Computed values

compound & symmetry & functional & remark & bulk modulus B [GPa] \\
\hline
orthorhombic Sc2Pt4AlGe & Amm2, No. 38 & MACE-MPA-0 (machine-learned potential) & - & 153 \\
SnPtS2Te2 & P3m1 & rVV10 & doubtful: it relaxed to a cell whose proportions differ from the given one's by over 8% & 43 \\
orthorhombic Ni6CuAl5 & Immm, No. 71 & MACE-MPA-0 (machine-learned potential) & - & 164 \\
Mg3ZrPt2 & Pmc21 & PET-OMat-S (machine-learned potential) & - & 90 \\
monoclinic Pb7S3Se4 & C2/m, No. 12 & DFT (PBEsol) & - & 56 \\
SrAuBi & F-43m & DFT (PBEsol) & - & 52 \\
monoclinic Hf2PdSi2 & C2/m, No. 12 & DFT (PBEsol) & - & 173 \\
hexagonal ZrPdSi & P-62m, No. 189 & DFT (PBEsol) & - & 175 \\
In3GaPSb3 & R3m & MACE-MPA-0 (machine-learned potential) & - & 47 \\
monoclinic AuCuSeS3 & P21/m, No. 11 & DFT (PBEsol) & - & 45 \\
tetragonal Hf4Ag3PdCu4 & I4mm, No. 107 & DFT (PBEsol) & - & 150 \\
hexagonal Ni6CoPt & P-6m2, No. 187 & EAM (force field) & - & 188 \\
monoclinic indium(III) chloride (InCl3) & C2/m, No. 12 & HSE06+D3 & - & 13 \\
monoclinic Zn2Ge2SbP3 & C2, No. 5 & r2SCAN meta-GGA & - & 74 \\
monoclinic Au8Sn2SiGeSb4 & C2/m, No. 12 & DFT (PBEsol) & - & 97 \\
Sr3CaS2Cl4 & Pm & rVV10 & - & 25 \\